Calculations on Ni12Y2As7 (P-6, no. 174) (r2SCAN-relaxed structure) with LAK + Boltzmann transport with a constant mean free path (remark: not checked against measurements) yield a [ρ(B) − ρ(0)]/ρ(0) (orbital, B ⊥ J, mean of three axes, Bλ = 100 T nm) of 2.0 %, a [ρ(B) − ρ(0)]/ρ(0) (orbital, B ⊥ J, mean of three axes, Bλ = 1000 T nm) of 73 %, an orbital contribution to the longitudinal magnetoresistance at Bλ = 100 T nm, averaged over x, y and z of 0.94 % and an orbital contribution to the longitudinal magnetoresistance at Bλ = 1000 T nm, averaged over x, y and z of 20 %.

Calculations on YTe2 (P4/nmm) (r2SCAN structure) with r2SCAN + spin-orbit coupling + Boltzmann transport with a constant mean free path (remark: not checked against measurements; without dispersion, so weakly bound layers or chains may lie too far apart) yield a [ρ(B) − ρ(0)]/ρ(0) (orbital, B ⊥ J, mean of three axes, Bλ = 100 T nm) of 1.6 %, a [ρ(B) − ρ(0)]/ρ(0) (orbital, B ⊥ J, mean of three axes, Bλ = 1000 T nm) of 74 %, an orbital contribution to the longitudinal magnetoresistance at Bλ = 100 T nm, averaged over x, y and z of 0.10 % and an orbital contribution to the longitudinal magnetoresistance at Bλ = 1000 T nm, averaged over x, y and z of 1.8 %.

With r2SCAN + spin-orbit coupling + Boltzmann transport with a constant mean free path, we obtain for Pt2YB (P6222, no. 180) (r2SCAN-relaxed structure) (remark: not checked against measurements) a [ρ(B) − ρ(0)]/ρ(0) (orbital, B ⊥ J, mean of three axes, Bλ = 100 T nm) of 2.7 %, a [ρ(B) − ρ(0)]/ρ(0) (orbital, B ⊥ J, mean of three axes, Bλ = 1000 T nm) of 80 %, an orbital contribution to the longitudinal magnetoresistance at Bλ = 100 T nm, averaged over x, y and z of 0.85 % and an orbital contribution to the longitudinal magnetoresistance at Bλ = 1000 T nm, averaged over x, y and z of 14 %.

With r2SCAN + spin-orbit coupling + Boltzmann transport with a constant mean free path, we obtain for PbHf2C (P63/mmc, no. 194) (r2SCAN-relaxed structure) (remark: not checked against measurements) a [ρ(B) − ρ(0)]/ρ(0) (orbital, B ⊥ J, mean of three axes, Bλ = 100 T nm) of 2.9 %, a [ρ(B) − ρ(0)]/ρ(0) (orbital, B ⊥ J, mean of three axes, Bλ = 1000 T nm) of 91 %, an orbital contribution to the longitudinal magnetoresistance at Bλ = 100 T nm, averaged over x, y and z of 0.53 % and an orbital contribution to the longitudinal magnetoresistance at Bλ = 1000 T nm, averaged over x, y and z of 13 %.

Calculations on NiAs-type BiNi (r2SCAN-relaxed structure) with HSE06 + Boltzmann transport with a constant mean free path (remark: not checked against measurements) yield a [ρ(B) − ρ(0)]/ρ(0) (orbital, B ⊥ J, mean of three axes, Bλ = 100 T nm) of 0.91 %, a [ρ(B) − ρ(0)]/ρ(0) (orbital, B ⊥ J, mean of three axes, Bλ = 1000 T nm) of 28 %, an orbital contribution to the longitudinal magnetoresistance at Bλ = 100 T nm, averaged over x, y and z of 0.48 % and an orbital contribution to the longitudinal magnetoresistance at Bλ = 1000 T nm, averaged over x, y and z of 13 %.

With LAK + Boltzmann transport with a constant mean free path, we obtain for Zn2La (Imma, no. 74) (structure optimized with r2SCAN, axes chosen so that b > c > a) (remark: not checked against measurements) a [ρ(B) − ρ(0)]/ρ(0) (orbital, B ⊥ J, mean of three axes, Bλ = 100 T nm) of 2.3 %, a [ρ(B) − ρ(0)]/ρ(0) (orbital, B ⊥ J, mean of three axes, Bλ = 1000 T nm) of 52 %, an orbital contribution to the longitudinal magnetoresistance at Bλ = 100 T nm, averaged over x, y and z of 1.3 % and an orbital contribution to the longitudinal magnetoresistance at Bλ = 1000 T nm, averaged over x, y and z of 28 %.

Calculations on IrTa (Pmma, no. 51) (structure optimized with r2SCAN, axes chosen so that a > c > b) with r2SCAN + spin-orbit coupling + Boltzmann transport with a constant mean free path (remark: not checked against measurements) yield a [ρ(B) − ρ(0)]/ρ(0) (orbital, B ⊥ J, mean of three axes, Bλ = 100 T nm) of 3.2 %, a [ρ(B) − ρ(0)]/ρ(0) (orbital, B ⊥ J, mean of three axes, Bλ = 1000 T nm) of 66 %, an orbital contribution to the longitudinal magnetoresistance at Bλ = 100 T nm, averaged over x, y and z of 0.39 % and an orbital contribution to the longitudinal magnetoresistance at Bλ = 1000 T nm, averaged over x, y and z of 6.3 %.

With r2SCAN + Boltzmann transport with a constant mean free path, we obtain for AlBaGe (P-6m2, no. 187) (r2SCAN-relaxed structure) (remark: not checked against measurements; the lattice has imaginary phonons at 295 K in one or more functionals) a [ρ(B) − ρ(0)]/ρ(0) (orbital, B ⊥ J, mean of three axes, Bλ = 100 T nm) of 0.50 %, a [ρ(B) − ρ(0)]/ρ(0) (orbital, B ⊥ J, mean of three axes, Bλ = 1000 T nm) of 28 %, an orbital contribution to the longitudinal magnetoresistance at Bλ = 100 T nm, averaged over x, y and z of 0.25 % and an orbital contribution to the longitudinal magnetoresistance at Bλ = 1000 T nm, averaged over x, y and z of 12 %.

With r2SCAN + Boltzmann transport with a constant mean free path, we obtain for InNi2Y2 (P4/mbm, no. 127) (r2SCAN-relaxed structure) (remark: not checked against measurements) a [ρ(B) − ρ(0)]/ρ(0) (orbital, B ⊥ J, mean of three axes, Bλ = 100 T nm) of 3.0 %, a [ρ(B) − ρ(0)]/ρ(0) (orbital, B ⊥ J, mean of three axes, Bλ = 1000 T nm) of 64 %, an orbital contribution to the longitudinal magnetoresistance at Bλ = 100 T nm, averaged over x, y and z of 1.1 % and an orbital contribution to the longitudinal magnetoresistance at Bλ = 1000 T nm, averaged over x, y and z of 14 %.

Calculations on CuAl2-type NiZr2 (r2SCAN-relaxed structure) with LAK + Boltzmann transport with a constant mean free path (remark: not checked against measurements) yield a [ρ(B) − ρ(0)]/ρ(0) (orbital, B ⊥ J, mean of three axes, Bλ = 100 T nm) of 3.1 %, a [ρ(B) − ρ(0)]/ρ(0) (orbital, B ⊥ J, mean of three axes, Bλ = 1000 T nm) of 72 %, an orbital contribution to the longitudinal magnetoresistance at Bλ = 100 T nm, averaged over x, y and z of 1.7 % and an orbital contribution to the longitudinal magnetoresistance at Bλ = 1000 T nm, averaged over x, y and z of 31 %.

Calculations on C15 TaV2 (Fd-3m) (r2SCAN structure) with r2SCAN + Boltzmann transport with a constant mean free path (remark: not checked against measurements) yield a [ρ(B) − ρ(0)]/ρ(0) (orbital, B ⊥ J, mean of three axes, Bλ = 100 T nm) of 2.9 %, a [ρ(B) − ρ(0)]/ρ(0) (orbital, B ⊥ J, mean of three axes, Bλ = 1000 T nm) of 60 %, an orbital contribution to the longitudinal magnetoresistance at Bλ = 100 T nm, averaged over x, y and z of 1.4 % and an orbital contribution to the longitudinal magnetoresistance at Bλ = 1000 T nm, averaged over x, y and z of 20 %.

Calculations on LaTe3 (Cmcm) (r2SCAN structure, axes a < c < b) with PBEsol + Boltzmann transport with a constant mean free path (remark: not checked against measurements; without dispersion, so weakly bound layers or chains may lie too far apart) yield a [ρ(B) − ρ(0)]/ρ(0) (orbital, B ⊥ J, mean of three axes, Bλ = 100 T nm) of 1.8 %, a [ρ(B) − ρ(0)]/ρ(0) (orbital, B ⊥ J, mean of three axes, Bλ = 1000 T nm) of 92 %, an orbital contribution to the longitudinal magnetoresistance at Bλ = 100 T nm, averaged over x, y and z of 0.63 % and an orbital contribution to the longitudinal magnetoresistance at Bλ = 1000 T nm, averaged over x, y and z of 14 %.